DFT results

| crystal | symmetry | theory | result |
|---|---|---|---|
| CaSr$_2$SbN | P4/mmm, tetragonal | r²SCAN | r2SCAN gap without SOC 0.45 eV |
| InMgY | P-62m, hexagonal | r²SCAN | ρλ figure of merit along the worst transport axis 134 ×10⁻¹⁶ Ω m² |
| Ba4Sm2Cu2O9 | P-4n2 | r²SCAN+U | net moment of the non-4f electrons 0.00 μB per formula unit |
| MnK$_2$CsCl$_5$ | I4/mcm, tetragonal | r²SCAN+U+rVV10 | nearest-neighbour bond length d(Mn–Cl) 2.35 Å; nearest-neighbour bond length d(K–Cl) 3.08 Å; nearest-neighbour bond length d(Cs–Cl) 3.57 Å |
| GaZnAgPd | F-43m, cubic | r²SCAN | elastic constant C$_{11}$ 144 GPa; elastic constant C$_{12}$ 127 GPa; elastic constant C$_{44}$ 61.6 GPa |
| Sr$_2$Mn$_3$H$_2$P$_4$O$_{16}$ | P2$_1$/c, monoclinic | r²SCAN+U | O 2p orbital occupancy per atom 5.1; occupied O 2p band centre relative to the VBM -4.10 eV |
| LaPS$_4$ | I4$_1$/acd, tetragonal | r²SCAN+rVV10 shifted to the HSE06 gap | lowest photon energy with direct absorption coefficient α$_{dir}$ ≥ 1 μm⁻¹ 3.58 eV; computed absorption threshold measured from the band-gap energy 0.05 eV; lowest photon energy with direct absorption coefficient α$_{dir}$ ≥ 10 μm⁻¹ 4.33 eV; α$_{direct}$ at λ = 589 nm 0.00 per μm; photovoltaic efficiency limit of a 0.5 μm film from direct optical transitions 0.9 % |
| SrY4Ag5 | P4/mmm | r²SCAN | Sr-site V$_{zz}$ -4.68 ×10²¹ V/m²; EFG asymmetry parameter η at the Sr site 0.00; magnitude of C$_Q$(Sr) 34.6 MHz; highest nuclear quadrupole resonance frequency of strontium 5.76 MHz |
| β-LaSc$_3$B$_4$O$_{12}$ | R32, rhombohedral | r²SCAN | magnitude of C$_Q$(Sc) 25.4 MHz; highest nuclear quadrupole resonance frequency of scandium 5.36 MHz |
| AlFe$_2$Ba$_2$F$_{11}$ | P3$_2$, trigonal | r²SCAN+U shifted to the HSE06 gap | lowest photon energy with direct absorption coefficient α$_{dir}$ ≥ 1 μm⁻¹ 6.73 eV; computed absorption threshold measured from the band-gap energy 2.73 eV; lowest photon energy with direct absorption coefficient α$_{dir}$ ≥ 10 μm⁻¹ 8.26 eV; α$_{direct}$ at λ = 589 nm 0.00 per μm; photovoltaic efficiency limit of a 0.5 μm film from direct optical transitions 0.0 % |
| Rh$_2$MgYSi$_2$ | P-3m1, trigonal | r²SCAN | nearest-neighbour bond length d(Rh–Si) 2.46 Å; nearest-neighbour bond length d(Mg–Rh) 2.60 Å; nearest-neighbour bond length d(Y–Si) 3.03 Å |
| Y3GeTe2 | P-3m1 | r²SCAN+rVV10 | nearest-neighbour bond length d(Y–Ge) 2.88 Å; nearest-neighbour bond length d(Y–Te) 3.07 Å |
| RhBiP | P21/c | r²SCAN | average partial charge on rhodium by Bader partitioning -0.27 e; average partial charge on bismuth by Bader partitioning 0.48 e; average partial charge on phosphorus by Bader partitioning -0.21 e |
| SnAuF$_6$ | P-1, triclinic | HSE06 | computed energy band gap 3.12 eV |
| Ni$_2$GdO$_4$ | Fd-3m, cubic | r²SCAN+U | unscreened free-carrier plasma energy ħω_p 1.53 eV; lowest volume plasmon energy E$_p$ 1.21 eV; transparency bandwidth above the plasmon resonance 0.30 eV; solar-weighted absorptance of an optically thick sample 74 %; daylight transmission at 10 nm thickness 72 %; mean imaginary dielectric constant ε₂ due to interband transitions at wavelengths of 800 to 2500 nm 4.3 |
| Mg2Ni4ZnGe3 | P-4m2 | r²SCAN | nearest-neighbour bond length d(Ni–Ge) 2.27 Å; nearest-neighbour bond length d(Ni–Zn) 2.42 Å; nearest-neighbour bond length d(Mg–Ni) 2.82 Å |